Simulation summary

* CuAu-ordered GaAlAs2 (space group P-4m2), interstitial O, an ordered alloy: HSE06 distance from the O atom to its nearest neighbour, Al (charge 0) 1.71 Å, distance from the O atom to its nearest neighbour, Al (charge -2) 1.81 Å